Crystal  Symmetry  Case  Theory  Result
Ta2WMoAs4  Amm2  -  MS1  calculated electronic band gap 0.0 eV
Rb2NaZnF6  Fm-3m  -  HSE06  lowest zone-centre optic mode frequency (negative when imaginary) -264.2 1/cm
MgZrIrNi  F-43m  -  r2SCAN-L  density of states within about 0.2 eV of the Fermi energy 0.618 states/eV per atom; mean Fermi speed 4.742 10⁵ m/s
CsTiO6Cl  P312  ε_biax = -2.4% in the (0001) plane  r2SCAN-L  strain-induced change in total energy 14.16 meV per atom; average in-plane normal stress (+ tensile, − compressive) -5.857 GPa
Pb2Ti3O8  C2/m  -  LDA  formation enthalpy -2.8 eV/atom
CsC2O2  C2/m  ε_[010] = -1.2%, uniaxial  r2SCAN  lowest zone-centre optic mode frequency (negative when imaginary) 56.38 1/cm; average high-frequency dielectric constant 2.649; n_avg (long-wavelength limit, mean over directions) 1.628
CaCl4  P-1  fixed SrCl4 cell  HSE06  calculated electronic band gap 4.1 eV
Ca3S2BrCl  Cm  -  HSE06  formation enthalpy -2.3 eV/atom
Cu2SnTe3  Imm2  (010) in-plane biaxial strain of +3%, no out-of-plane cell relaxation  HSE12s  strain-induced change in total energy 16.66 meV per atom; average in-plane normal stress (+ tensile, − compressive) 2.832 GPa
Sc3Ru3Ge2Si  P-62m  -  PBEsol  lowest zone-centre optic mode frequency (negative when imaginary) 133.0 1/cm; phonon-induced electrical resistivity parallel to the basal plane at 300 K 746.9 μΩ cm; e-ph resistivity at 300 K (I ∥ c) 25.85 μΩ cm; λe-ph 0.339; 300 K electron mean free path 3.810 nm
PbGe5P6  Cm  -  r2SCAN+D3(BJ)  volume 23 Å3/atom
Ir3PtAl4  Pmmm  -  N12  density of states within about 0.2 eV of the Fermi energy 0.216 states/eV per atom